Calculated properties

Formula  Space group  Method  Remark  Result
Mn₂GeSe₄  No. 121  TASK  doubtful  reciprocal of the direction-averaged inverse hole effective mass 2.205 m_e
ordered Sc₀.₄Ga₀.₄In₀.₂N  No. 71  HSE06  -  V/N 10.8 Å³/atom